| Formula | Symmetry | Theory | Result |
|---|---|---|---|
| intermetallic LaY₃Sc₄Pt₈ | #139 | PET-MAD-S 1.6 (machine-learned potential) | volume 19.8 Å³/atom |
| intermetallic MoRh₃Al₂ | #123 | DFT-r2SCAN | energy of formation -0.81 eV/atom |